{"compound": "amorphous Zn51In31Al18 oxide", "method": "DFT (r2SCAN)", "remark": "a learned potential made the glass", "static dielectric constant ε_0": 13.026}
{"compound": "amorphous Si52Al34La14 oxynitride with 10% N", "method": "DFT (r2SCAN)", "remark": "a learned potential made the glass", "static dielectric constant ε_0": 7.897}
{"compound": "amorphous B64Al20Mg16 oxide", "method": "DFT (r2SCAN)", "remark": "a learned potential made the glass", "static dielectric constant ε_0": 4.990}
{"compound": "non-crystalline Ge44Se36S20", "method": "DFT (r2SCAN)", "remark": "a learned potential made the glass", "static dielectric constant ε_0": 14.356}
{"compound": "non-crystalline Si0.6Al0.4O1.265N0.357", "method": "DFT (r2SCAN)", "remark": "a learned potential made the glass", "static dielectric constant ε_0": 7.166}
{"compound": "non-crystalline Ge25Sb24Te18Se33", "method": "DFT (r2SCAN)", "remark": "a learned potential made the glass", "static dielectric constant ε_0": 30.753}
{"compound": "non-crystalline (HfO2)0.568(Nb2O5)0.183(ZrO2)0.249", "method": "DFT (r2SCAN)", "remark": "a learned potential made the glass", "static dielectric constant ε_0": 20.111}
{"compound": "non-crystalline (SiO2)0.974(K2O)0.026", "method": "DFT (r2SCAN)", "remark": "a learned potential made the glass", "static dielectric constant ε_0": 4.089}